At the r2SCAN+rVV10 level, the reaction O-Zr(NMe2)3* + H2O + H2O → O-Zr(NMe2)2(OH)* + HNMe2 + H2O (co-reactant's ligand exchange; following O-H* + Zr(NMe2)4 → O-Zr(NMe2)3* + HNMe2; the grafted Zr is bonded to one O and one OH of the surface) on OH-terminated α-cristobalite SiO₂(101), 4.9 single SiOH/nm² (in-plane supercell area 1.63 nm²) shows a length of the new Zr-O bond in the product of 1.99 Å. At the r2SCAN+rVV10 level, the reaction O-H* + Zr(NMe2)4 → O-Zr(NMe2)3* + HNMe2 (first ligand exchange) on (0001)-oriented α-Al₂O₃ with a hydroxylated surface, 15.3 bridge-bonded OH per nm² (in-plane supercell area 1.37 nm²) shows a length of the new Zr-O bond in the product of 2.07 Å.